Simulation summary

* GaN, Ag_i, charge +2, spin 1/2, about Cs symmetry, nucleus: Ga with 4 N at 1.88 to 2.03 Å and 1 Ag at 2.53 Å, 4.24 Å from the atom with the most spin, mean of 2 alike: DFT-HSE06 e²qQ/h for ⁶⁹Ga -31.4 MHz, EFG asymmetry (V_xx − V_yy)/V_zz 0.42, spin-up minus spin-down electron count in the atom's Voronoi cell 0.000 electrons, atomic d spin population ρ_d (PAW sphere) 0.001 electrons
* monoclinic Ga2O3, Sr_Ga, charge +1, spin 1, on the Ga site with 6 O at a mean 2.00 Å, about Cs symmetry, nucleus: Ga with 6 O at 1.93 to 2.08 Å, 4.11 Å from the atom with the most spin, mean of 2 alike: PBEsol on HSE06 geometries (remark: a lower, rearranged state exists) e²qQ/h for ⁶⁹Ga 17.4 MHz, spin-up minus spin-down electron count in the atom's Voronoi cell 0.002 electrons